titanium(III) nitride (TiN) (Fm3̄m, cubic) ((110)[11̄0] shear at a constant hydrostatic pressure of 8 GPa, other stress components relaxed, stress and strain relative to the hydrostatic state) was studied in r²SCAN (remark: past the first instability in r2SCAN), where its lowest Christoffel eigenvalue ρv² over all propagation directions at 14% shear strain equals 94.7 GPa and its lowest Christoffel eigenvalue ρv² over all propagation directions at 17.5% shear strain equals 50.5 GPa.
NiAl (Pm-3m) (in compression along [111], other stresses relaxed) was studied in r²SCAN, where its stiffness of the softest long-wavelength acoustic mode at 8% compressive strain equals 28.8 GPa and its stiffness of the softest long-wavelength acoustic mode at 10% compressive strain equals 18.5 GPa.
ruthenium monoaluminide (RuAl) (Pm3̄m, cubic) (strained along the (110) plane normal, no lateral cell relaxation) was studied in r²SCAN (remark: run without spin, though a magnetic state lies lower at the highest stress), where its minimum eigenvalue of the acoustic tensor at 12% tensile strain equals 51.2 GPa and its minimum eigenvalue of the acoustic tensor at 15% tensile strain equals 37.9 GPa.
iridium (Ir) (Fm3̄m, cubic) (uniaxial tension along [100] superimposed on a constant hydrostatic tensile stress of 2 GPa, other stress components relaxed, stress and strain relative to the hydrostatic state) was studied in r²SCAN, where its minimum eigenvalue of the acoustic tensor at 10% tensile strain equals 128.6 GPa.
Within r²SCAN, tantalum(III) nitride (TaN) (P6̄m2, hexagonal) (WC-type, [21̄1̄0] tension under a constant hydrostatic tensile stress of 2 GPa, other stress components relaxed, stress and strain relative to the hydrostatic state) is found to have a minimum eigenvalue of the acoustic tensor at 20% tensile strain of 49.2 GPa.